Computed values

| crystal | symmetry | case | theory | distance from W to Al (the 4th to 6th nearest Al) [Å] | stretching force constant between W and Al (the 4th to 6th nearest Al) [eV/Å²] |
|---|---|---|---|---|---|
| wurtzite AlN | P63mc | interstitial W, neutral | DFT (r2SCAN) | 2.42 | 9.4 |